Computed values

alpha-titanium aluminium carbide 312
functional: PBE
a-axis length: 3.079 Å
c lattice constant: 18.66 Å
crystallographic density Dx: 4.218 g/cm^3
mean nearest-neighbour distance: 2.235 Å
measured: a = 3.07, c = 18.58 Å (polycrystal), density 4.21 g/cm³

LiHS in Ama2, +6.75% shear strain between [001] and [010]
functional: HSE06
computed band gap Eg: 4.6 eV